First-principles data

crystal & case & method & remark & result \\
\hline
P42/nmc-phase Hf$_{0.5}$Zr$_{0.5}$O$_{2}$ with 6.25% Si cation substitution and uncompensated vacancies on 3.12% of the O sites & stress-free, one quasi-random Hf15Zr15Si2O62 cell & HSE06 & the same calculation in r2SCAN+rVV10 missed its lab check; the tetragonal cell is distorted, and is tetragonal only on average & mean static k value at fixed strain 30.2; lowest principal low-frequency permittivity at constant strain, electronic plus ionic 18.8; intermediate principal static dielectric constant at constant strain 32.1; largest principal static dielectric constant at fixed strain 39.7 \\
the reaction Ti(CH2)(CH3)* → Ti(CH3)* + CH2* on Si-terminated C49-TiSi2(021) (axes a < c < b) & - & harmonic transition-state theory on rev-vdW-DF2 & this method missed its lab check on barriers & log10(k$_{f}$/s⁻¹) at 200 °C 3.7; log10(k$_{f}$/s⁻¹) at 300 °C 5.4; log10(k$_{f}$/s⁻¹) at 400 °C 6.5; log10 of the backward rate constant in site⁻¹ s⁻¹ at 300 °C and unit coverages 6.9 \\
a vacancy of Mo in free-standing monolayer MoS2 (2H) under 2% biaxial compression & - & r2SCAN+rVV10+SOC & such values missed their lab check & ε(+/0) − E$_{v}$ -0.05 eV; E$_{c}$ − ε(+/0) 1.97 eV; charge-state transition energy E(+1/0) on the absolute vacuum scale -6.08 eV; ε(0/−) − E$_{v}$ 1.09 eV; E$_{c}$ − ε(0/−) 0.84 eV; charge-state transition energy E(0/-1) on the absolute vacuum scale -4.94 eV \\
CH$_{3}$Cl(ads) on Ti$_{5}$Si$_{3}$(0001) with Si/Ti termination & - & detailed balance with unit sticking on optB88-vdW//rev-vdW-DF2 & the same calculation in rev-vdW-DF2 missed its lab check on binding energies; the program warned about an electronic state; some starts fell apart, so it may be short-lived & log10 k$_{des}$ (s⁻¹) at 200 °C 7.5; log10 k$_{des}$ (s⁻¹) at 300 °C 8.7; log10 k$_{des}$ (s⁻¹) at 400 °C 9.6 \\
amorphous In2O3 & In atom (neighbours O at 2.10, 2.14, 2.20, 2.21 and 2.32 Å; nearest metal In at 3.25 Å; 4.85 Å from the defect) at an O vacancy (charge +1; the missing O was bonded to 4 In; nearest metals In at 1.9 Å, In at 2.2 Å, In at 2.2 Å, In at 2.7 Å and In at 4.0 Å) & r2SCAN & not checked against measurements; a learned potential made the glass; it may ionize in a larger cell; this method's Ga and In couplings were 30 to 70% too small in two measured radicals; the isotropic part lacks core polarization; this form is never the stable one in HSE06 & isotropic hyperfine interaction with the indium-115 nucleus 97.0 MHz; ¹¹⁵In HFCC (smallest-magnitude principal component) 94.0 MHz; intermediate-magnitude principal value of the ¹¹⁵In hyperfine tensor 95.0 MHz; ¹¹⁵In HFCC (largest-magnitude principal component) 101 MHz \\
amorphous In-Zn oxide (In:Zn = 1:5) & Zn atom (bonded to 4 O; 3.64 Å from the defect) at an O vacancy holding one H (charge +1; as H on metal; the missing O was bonded to 1 In and 4 Zn; nearest metals Zn at 1.8 Å, Zn at 2.2 Å, In at 2.2 Å, Zn at 2.6 Å and Zn at 2.7 Å) & LAK on r2SCAN geometries & such values missed their lab check; a learned potential made the glass & ⁶⁷Zn quadrupole coupling constant (C_Q) -16.3 MHz \\
gaseous V(NH2) & name: amidovanadium & ωB97M-V//ωB97X-D3(BJ) & - & spin multiplicity of the lowest electronic state 5 \\
beta-Si$_{3}$N$_{4}$ & P atom occupying a N lattice site (P$_{\mathrm{N}}$), 6h N site, neutral, P relaxed off the site, averaged over directions & HSE06 (partly with r2SCAN force constants) + T-matrix and Boltzmann transport & the same calculation in r2SCAN missed its lab check; may not be converged in the phonon mesh; this method makes the pure crystal's conductivity far too high; a defect's relative effect may be much too large & critical defect density n$_{c}$ for a 10% loss of lattice thermal conductivity (LTC) at 300 K 6.8e+18 cm^-3; critical defect density n$_{c}$ for a 50% loss of lattice thermal conductivity (LTC) at 300 K 1e+20 cm^-3 \\
the reaction Ta(CO)3* → Ta(CO)2* + CO* on Al-terminated Al3Ta(110) & - & optB88-vdW//rev-vdW-DF2 & the same calculation in rev-vdW-DF2 missed its lab check & reaction barrier measured from the adsorbed reactant 1.52 eV \\
clean Mo(110) single-crystal surface & ordered monolayer of the phosphonic acid C2H7O3P (R-PO(OH)2 → RPO3H* + ½ H2, R = ethyl), 4.09 molecules per nm², 2 per cell & optB88-vdW on rev-vdW-DF2 geometries & this kind of calculation missed its lab check; such changes were mostly too negative; noisy by about 0.05 eV & work function change upon coating -2.57 eV \\
bare CaO(100) & top Ca atom (originally bonded to 5 O) carrying 1 HCOO (the surface has 1 H on its O atoms), 1.37 nm² cell & r2SCAN+rVV10 & - & atomic charge of Ca from Bader analysis 1.56 e; Σq_Bader over the ligands -0.87 e; outward displacement of the Ca atom 0.13 Å; shortest Ca-surface bond distance, d$_{min}$ 2.31 Å; number of surface bonds retained by the Ca atom 5 \\
amorphous W$_{2}$N with one W atom replaced by Pt & mean over sites & r2SCAN & not checked against measurements; a learned potential made the glass; some hops differ from the host atom's; sites were chosen for an easy hop of the host's atom & solute–vacancy binding energy for an adjacent W vacancy (positive = attraction) 0.06 eV \\